Relaxed structures from a DFT study of P on C's site at the C core of the 90° Shockley partial in SiC (F-43m)

They can include metastable forms and reference structures, such as a clean host or a free molecule. Learned potentials proposed many of the starting structures, and made any amorphous part.

The defect in the dipole's cell (C287PSi288, net moment 0.9 μB), relaxed in r2SCAN:
576
Lattice="15.0888 -15.1411 0.0158 16.9147 15.1411 -0.0209 0 0 12.3218" pbc="T T T"
Si 17.461 -12.284 0.011
Si 13.84 -9.773 0.009
C 8.443 -7.876 0.017
C 13.823 -7.882 0.006
Si 15.607 -7.252 0.006
C 15.642 -5.365 0.005
C 20.912 -5.394 0.006
Si 22.678 -4.82 0.02
Si 6.602 -4.692 0.011
Si 17.426 -4.734 0.003
C 22.714 -2.936 0.023
C 27.849 -2.918 0
C 6.526 -2.801 0.006
C 17.534 -2.846 0.001
Si 2.879 -2.194 0.01
Si 14.031 -2.199 0.002
C 2.62 -0.307 0.032
C 14.292 -0.316 0.003
Si 0.82 0.323 0.003
Si 6.054 0.361 0.016
C 16.281 2.211 -0.001
C 27.269 2.164 0.001
Si 18.079 2.843 -0.005
Si 29.054 2.841 -0.007
Si 12.827 2.894 0
C 18.157 4.735 0.001
C 23.551 4.691 0.025
C 12.87 4.762 0.005
Si 25.353 5.343 0.005
Si 14.633 5.374 0.002
Si 19.95 5.357 0.005
C 9.34 7.238 -0.003
C 14.638 7.254 0.005
C 19.969 7.256 0.002
Si 11.106 7.842 0.018
Si 16.403 7.886 -0.001
Si 21.756 7.894 0.006
C 11.082 9.71 0.043
C 16.365 9.775 -0.005
C 21.732 9.794 -0.004
Si 12.831 10.346 0
Si 18.131 10.409 -0.008
C 18.033 12.299 -0.016
Si 24.485 -2.505 0.12
Si 10.915 0.497 0.138
Si 23.531 2.773 0.057
P 25.1 -0.436 0.661
Si 8.817 0.503 1.166
C 9.41 -2.732 1.448
C 26.773 -0.488 1.379
C 13.055 -12.934 1.546
Si 14.82 -12.292 1.55
C 14.739 -10.405 1.548
C 20.031 -10.368 1.53
Si 16.507 -9.77 1.547
C 11.13 -7.884 1.547
C 16.489 -7.886 1.546
C 21.775 -7.884 1.538
Si 18.258 -7.252 1.544
Si 12.93 -7.25 1.548
C 12.964 -5.353 1.547
C 18.286 -5.371 1.544
C 7.55 -5.294 1.547
Si 20.056 -4.758 1.547
Si 9.369 -4.658 1.508
Si 14.769 -4.729 1.546
C 20.138 -2.872 1.543
C 14.875 -2.839 1.547
Si 11.339 -2.152 1.526
Si 16.688 -2.206 1.54
C 22.119 -0.381 1.521
C 16.929 -0.32 1.525
Si 18.745 0.311 1.497
Si 30.192 0.315 1.513
C 3.262 2.229 1.533
C 13.65 2.218 1.541
C 18.962 2.199 1.53
C 8.45 2.317 1.466
Si 15.428 2.848 1.54
Si 20.791 2.807 1.534
Si 4.985 2.904 1.516
Si 10.203 2.943 1.525
C 15.498 4.736 1.542
C 20.849 4.711 1.544
C 26.245 4.672 1.54
C 10.222 4.793 1.538
Si 6.698 5.399 1.508
Si 11.993 5.375 1.544
Si 17.277 5.367 1.541
C 17.293 7.26 1.54
C 22.667 7.26 1.548
Si 13.751 7.868 1.546
Si 19.073 7.892 1.54
C 13.716 9.748 1.546
C 19.043 9.789 1.535
Si 15.467 10.393 1.535
Si 20.823 10.434 1.534
C 15.374 12.282 1.523
Si 17.116 12.93 1.523
C 16.897 14.822 1.518
Si 11.135 -9.796 1.552
Si 23.546 -7.301 1.551
Si 7.545 -7.224 1.558
C 23.541 -5.448 1.56
Si 25.297 -4.859 1.632
C 3.826 -2.811 1.555
Si 27 -2.36 1.563
Si 21.905 -2.28 1.564
Si 5.613 -2.143 1.568
C 5.339 -0.256 1.613
C 11.757 -0.3 1.589
Si 3.486 0.344 1.563
Si 13.501 0.326 1.559
Si 26.278 2.742 1.561
Si 22.651 5.342 1.565
C 11.991 7.24 1.556
C 25.274 -3.002 1.717
C 24.365 2.151 1.675
Si 23.74 0.348 2.094
C 9.094 -0.277 2.893
Si 8.603 -2.104 3.021
C 29.316 -0.334 3.029
Si 27.479 0.28 3.008
Si 7.581 2.946 3.014
C 7.581 4.801 3.042
C 15.717 -12.926 3.089
Si 17.468 -12.285 3.092
C 12.053 -10.417 3.089
C 17.396 -10.402 3.087
Si 13.838 -9.777 3.088
Si 19.151 -9.76 3.081
C 8.443 -7.877 3.096
C 13.822 -7.886 3.086
C 19.131 -7.888 3.083
Si 15.606 -7.255 3.085
Si 20.893 -7.275 3.08
Si 10.238 -7.224 3.084
C 15.641 -5.368 3.085
C 20.9 -5.417 3.086
C 10.257 -5.301 3.071
Si 22.664 -4.848 3.094
Si 12.08 -4.703 3.086
Si 17.423 -4.737 3.084
Si 6.654 -4.634 3.093
C 22.668 -3.017 3.094
C 17.523 -2.852 3.082
C 27.861 -2.912 3.11
C 12.163 -2.806 3.096
C 6.647 -2.668 3.091
Si 2.872 -2.196 3.088
Si 14.022 -2.193 3.09
Si 19.304 -2.231 3.081
C 2.629 -0.306 3.087
C 14.295 -0.311 3.111
C 19.505 -0.341 3.066
Si 0.832 0.324 3.072
Si 10.868 0.345 3.091
Si 16.098 0.321 3.086
Si 21.268 0.262 3.052
C 11.018 2.236 3.06
C 16.287 2.21 3.078
C 21.657 2.154 3.102
C 27.255 2.168 3.07
C 5.824 2.352 3.068
Si 18.085 2.841 3.074
Si 29.045 2.831 3.063
Si 12.793 2.85 3.076
C 12.85 4.733 3.083
C 18.162 4.736 3.078
C 23.542 4.711 3.135
Si 25.354 5.342 3.089
Si 9.345 5.395 3.074
Si 14.622 5.359 3.081
Si 19.956 5.361 3.082
C 9.34 7.25 3.083
C 14.632 7.243 3.084
C 19.978 7.267 3.079
Si 11.111 7.838 3.103
Si 16.399 7.881 3.08
Si 21.771 7.911 3.084
C 11.097 9.693 3.133
C 16.362 9.771 3.075
C 21.763 9.833 3.075
Si 12.835 10.347 3.098
Si 18.128 10.407 3.073
C 18.029 12.297 3.064
Si 14.48 12.914 3.062
Si 6.018 0.501 3.215
Si 23.524 2.811 3.205
Si 24.339 -2.34 3.275
C 23.777 -0.499 3.823
Si 8.11 0.51 4.25
C 22.251 -0.505 4.439
C 26.731 -0.379 4.546
C 8.44 2.32 4.549
C 13.045 -12.936 4.625
Si 14.815 -12.296 4.629
C 14.736 -10.408 4.629
C 20.031 -10.363 4.63
Si 11.152 -9.773 4.63
Si 16.506 -9.772 4.627
C 11.14 -7.871 4.623
C 16.487 -7.888 4.626
C 21.778 -7.88 4.621
Si 18.256 -7.255 4.623
Si 23.547 -7.286 4.637
Si 7.543 -7.224 4.637
Si 12.935 -7.245 4.625
C 12.969 -5.353 4.622
C 18.281 -5.378 4.624
C 23.544 -5.429 4.644
C 7.55 -5.297 4.632
Si 20.051 -4.77 4.624
Si 9.366 -4.661 4.622
Si 14.771 -4.73 4.625
C 20.12 -2.897 4.624
C 3.809 -2.829 4.623
C 14.879 -2.844 4.625
C 9.403 -2.734 4.619
Si 21.882 -2.336 4.622
Si 26.962 -2.274 4.632
Si 16.687 -2.206 4.623
Si 5.579 -2.143 4.628
C 16.924 -0.321 4.625
Si 3.424 0.336 4.646
Si 13.437 0.337 4.647
Si 18.714 0.316 4.614
Si 30.179 0.313 4.581
C 3.256 2.23 4.622
C 13.639 2.219 4.62
C 18.946 2.206 4.619
Si 15.425 2.844 4.617
Si 20.767 2.825 4.628
Si 26.344 2.82 4.641
Si 4.981 2.91 4.62
Si 10.198 2.898 4.598
C 15.496 4.734 4.621
C 20.839 4.725 4.627
C 26.281 4.719 4.622
C 10.218 4.765 4.609
Si 6.7 5.399 4.593
Si 11.988 5.364 4.626
Si 17.276 5.364 4.619
C 11.991 7.231 4.638
C 17.292 7.256 4.619
C 22.662 7.271 4.632
Si 13.752 7.861 4.627
Si 19.071 7.888 4.619
C 13.722 9.737 4.629
C 19.039 9.782 4.613
Si 15.469 10.393 4.616
Si 20.817 10.425 4.613
C 15.377 12.284 4.605
Si 17.119 12.931 4.604
C 16.904 14.825 4.589
Si 25.299 -4.829 4.682
C 25.276 -2.969 4.733
Si 11.296 -2.154 4.652
C 5.167 -0.282 4.681
C 11.576 -0.27 4.694
C 24.56 2.16 4.744
Si 22.64 5.359 4.654
Si 24.989 0.278 4.981
C 7.828 -0.283 5.96
Si 8.323 -2.136 6.093
C 19.612 -0.337 6.109
C 29.366 -0.339 6.126
Si 21.473 0.263 6.061
Si 27.573 0.265 6.084
C 21.683 2.162 6.14
C 5.876 2.257 6.144
Si 7.591 2.933 6.102
C 7.58 4.789 6.127
Si 9.347 5.383 6.147
C 18.035 12.299 6.146
Si 14.476 12.906 6.143
C 15.713 -12.926 6.171
Si 17.463 -12.283 6.172
C 12.055 -10.413 6.171
C 17.396 -10.397 6.168
Si 13.838 -9.775 6.17
Si 19.149 -9.742 6.163
C 8.442 -7.877 6.177
C 13.822 -7.883 6.167
C 19.136 -7.87 6.163
Si 15.606 -7.253 6.167
Si 20.905 -7.256 6.162
Si 10.241 -7.236 6.164
C 15.641 -5.365 6.166
C 20.925 -5.382 6.167
C 10.271 -5.327 6.151
Si 22.696 -4.789 6.183
Si 6.602 -4.69 6.171
Si 12.09 -4.714 6.162
Si 17.425 -4.734 6.165
C 22.75 -2.902 6.185
C 27.848 -2.918 6.165
C 6.527 -2.801 6.167
C 12.193 -2.825 6.162
C 17.529 -2.847 6.163
Si 2.88 -2.194 6.172
Si 14.029 -2.199 6.164
Si 19.32 -2.221 6.156
C 2.623 -0.307 6.194
C 14.29 -0.316 6.166
Si 0.823 0.323 6.167
Si 16.084 0.322 6.156
Si 6.055 0.362 6.177
C 16.278 2.211 6.16
C 27.269 2.159 6.166
C 11.074 2.343 6.153
Si 18.076 2.844 6.158
Si 23.533 2.77 6.224
Si 29.049 2.835 6.155
Si 12.828 2.893 6.161
C 18.155 4.736 6.162
C 23.546 4.693 6.188
C 12.871 4.76 6.165
Si 25.35 5.34 6.165
Si 14.633 5.373 6.163
Si 19.947 5.359 6.166
C 9.342 7.24 6.157
C 14.64 7.252 6.166
C 19.967 7.258 6.162
Si 11.106 7.846 6.177
Si 16.404 7.885 6.16
Si 21.754 7.898 6.167
C 11.084 9.714 6.203
C 16.368 9.773 6.157
C 21.731 9.797 6.157
Si 12.831 10.351 6.164
Si 18.132 10.409 6.154
Si 24.519 -2.323 6.327
Si 10.916 0.496 6.299
C 25.064 -0.495 6.772
Si 8.817 0.503 7.326
C 26.595 -0.494 7.48
C 9.41 -2.732 7.609
C 22.154 -0.381 7.647
C 8.451 2.317 7.626
C 13.056 -12.934 7.706
Si 14.82 -12.292 7.71
C 14.739 -10.405 7.709
C 20.032 -10.367 7.691
Si 11.132 -9.798 7.711
Si 16.508 -9.769 7.708
C 11.129 -7.885 7.707
C 16.49 -7.885 7.706
C 21.776 -7.883 7.698
Si 12.929 -7.251 7.709
Si 23.546 -7.298 7.71
Si 7.544 -7.223 7.718
Si 18.259 -7.25 7.704
C 12.964 -5.353 7.708
C 18.288 -5.37 7.704
C 23.542 -5.448 7.718
C 7.55 -5.293 7.708
Si 20.06 -4.754 7.706
Si 9.368 -4.658 7.669
Si 14.769 -4.729 7.707
C 20.142 -2.87 7.7
C 3.827 -2.81 7.716
C 14.874 -2.839 7.709
Si 21.911 -2.273 7.71
Si 26.968 -2.333 7.711
Si 11.338 -2.152 7.687
Si 16.687 -2.204 7.703
Si 5.614 -2.142 7.729
C 16.929 -0.318 7.691
Si 3.489 0.345 7.724
Si 13.501 0.326 7.722
Si 18.746 0.313 7.665
Si 30.184 0.314 7.669
C 3.264 2.229 7.694
C 13.65 2.218 7.703
C 18.958 2.202 7.691
Si 26.268 2.736 7.709
Si 15.427 2.848 7.703
Si 20.786 2.812 7.695
Si 4.986 2.904 7.677
Si 10.203 2.943 7.685
C 15.498 4.736 7.704
C 20.846 4.716 7.704
C 26.243 4.671 7.699
C 10.222 4.793 7.698
Si 22.648 5.346 7.724
Si 6.698 5.4 7.668
Si 11.993 5.374 7.703
Si 17.277 5.368 7.702
C 11.993 7.238 7.713
C 17.293 7.26 7.702
C 22.666 7.263 7.708
Si 13.752 7.868 7.706
Si 19.073 7.893 7.701
C 13.717 9.747 7.706
C 19.043 9.789 7.697
Si 15.468 10.392 7.696
Si 20.823 10.434 7.696
C 15.374 12.28 7.683
Si 17.115 12.93 7.684
C 16.894 14.822 7.678
Si 25.292 -4.845 7.778
C 5.341 -0.256 7.774
C 11.757 -0.3 7.751
C 24.376 2.115 7.809
C 25.265 -2.998 7.865
Si 23.895 0.241 7.998
C 9.094 -0.277 9.054
Si 27.427 0.268 9.11
C 15.718 -12.926 9.249
C 12.052 -10.418 9.249
C 17.396 -10.402 9.247
Si 13.837 -9.778 9.247
Si 19.15 -9.76 9.241
C 13.823 -7.886 9.247
C 19.13 -7.889 9.243
Si 15.607 -7.254 9.245
Si 20.893 -7.276 9.24
Si 10.238 -7.224 9.244
C 15.643 -5.367 9.245
C 20.9 -5.418 9.245
C 10.257 -5.3 9.231
Si 22.663 -4.852 9.249
Si 12.081 -4.702 9.247
Si 17.426 -4.734 9.243
C 22.672 -3.022 9.245
C 17.53 -2.849 9.241
Si 2.872 -2.196 9.249
Si 19.314 -2.223 9.237
Si 8.603 -2.104 9.182
C 2.63 -0.306 9.246
C 19.542 -0.334 9.22
C 29.291 -0.337 9.169
Si 0.833 0.325 9.228
Si 16.1 0.321 9.249
Si 21.33 0.273 9.181
C 11.017 2.237 9.221
C 16.287 2.211 9.241
C 27.248 2.167 9.221
C 5.824 2.351 9.229
Si 18.085 2.842 9.236
Si 29.04 2.827 9.218
Si 7.581 2.945 9.175
Si 12.793 2.851 9.237
C 12.85 4.733 9.244
C 18.161 4.737 9.24
C 7.581 4.799 9.202
Si 25.351 5.342 9.243
Si 9.345 5.393 9.233
Si 14.622 5.36 9.243
Si 19.956 5.362 9.244
C 9.34 7.247 9.241
C 14.632 7.243 9.245
C 19.978 7.268 9.241
Si 16.399 7.88 9.241
Si 21.771 7.911 9.245
C 16.363 9.77 9.236
C 21.763 9.833 9.236
Si 18.128 10.406 9.234
C 18.029 12.296 9.224
Si 14.472 12.914 9.214
Si 17.469 -12.284 9.253
C 8.442 -7.877 9.256
Si 6.654 -4.634 9.254
C 27.851 -2.906 9.259
C 12.163 -2.806 9.257
C 6.647 -2.668 9.253
Si 14.022 -2.192 9.252
C 14.296 -0.31 9.274
Si 10.868 0.346 9.252
C 21.658 2.163 9.256
Si 23.518 2.794 9.32
C 23.543 4.703 9.28
Si 11.111 7.834 9.256
C 11.096 9.686 9.277
Si 12.831 10.35 9.25
Si 24.352 -2.357 9.404
Si 6.018 0.501 9.376
C 23.836 -0.521 9.844
Si 8.11 0.509 10.411
C 22.308 -0.505 10.564
C 26.745 -0.376 10.702
Si 30.178 0.313 10.722
C 8.44 2.32 10.71
C 16.902 14.824 10.741
C 13.042 -12.936 10.781
Si 14.815 -12.296 10.787
C 14.736 -10.408 10.789
C 20.029 -10.365 10.791
Si 11.156 -9.768 10.789
Si 16.505 -9.772 10.787
C 11.141 -7.867 10.783
C 16.487 -7.888 10.786
C 21.775 -7.885 10.781
Si 18.255 -7.255 10.783
Si 23.544 -7.295 10.796
Si 7.544 -7.225 10.797
Si 12.937 -7.244 10.785
C 12.971 -5.351 10.783
C 18.282 -5.377 10.785
C 23.54 -5.439 10.803
C 7.55 -5.298 10.793
Si 25.303 -4.863 10.825
Si 20.052 -4.769 10.782
Si 9.366 -4.661 10.783
Si 14.773 -4.729 10.785
C 20.128 -2.894 10.781
C 3.809 -2.829 10.784
C 14.883 -2.843 10.785
C 9.403 -2.734 10.78
Si 21.893 -2.334 10.763
Si 26.959 -2.284 10.783
Si 11.296 -2.154 10.813
Si 16.693 -2.205 10.782
Si 5.578 -2.144 10.789
C 5.166 -0.282 10.842
C 16.938 -0.32 10.784
Si 3.424 0.336 10.806
Si 13.437 0.338 10.808
Si 18.736 0.316 10.766
C 3.255 2.229 10.782
C 13.639 2.22 10.782
C 18.951 2.206 10.779
Si 15.425 2.845 10.779
Si 20.771 2.824 10.78
Si 26.354 2.841 10.787
Si 4.981 2.908 10.78
Si 10.197 2.898 10.759
C 15.496 4.734 10.782
C 20.842 4.724 10.788
C 26.285 4.729 10.781
C 10.217 4.765 10.769
Si 6.699 5.396 10.754
Si 11.987 5.364 10.786
Si 17.277 5.364 10.781
Si 22.644 5.352 10.806
C 11.989 7.232 10.797
C 17.291 7.256 10.781
C 22.665 7.266 10.79
Si 13.751 7.861 10.786
Si 19.071 7.887 10.781
C 13.719 9.739 10.785
C 19.039 9.782 10.774
Si 15.467 10.393 10.774
Si 20.817 10.424 10.774
C 15.374 12.285 10.76
Si 17.117 12.931 10.76
C 25.282 -3.012 10.862
C 11.575 -0.27 10.855
Si 24.996 0.373 10.909
C 24.555 2.202 10.858
C 7.827 -0.283 12.121
Si 21.502 0.264 12.217
Si 27.626 0.286 12.22
C 15.711 -12.927 12.331
C 12.056 -10.409 12.331
C 17.394 -10.399 12.329
Si 19.147 -9.745 12.323
C 19.132 -7.874 12.324
Si 20.898 -7.265 12.322
Si 10.242 -7.235 12.325
C 10.271 -5.326 12.312
Si 12.091 -4.713 12.323
C 12.194 -2.824 12.322
Si 19.327 -2.221 12.314
Si 8.323 -2.137 12.254
C 19.632 -0.339 12.265
C 29.392 -0.337 12.275
Si 16.089 0.322 12.313
C 21.692 2.159 12.298
C 5.875 2.256 12.305
C 11.073 2.343 12.314
Si 7.59 2.932 12.263
C 7.58 4.788 12.289
Si 9.346 5.382 12.309
Si 14.482 12.906 12.299
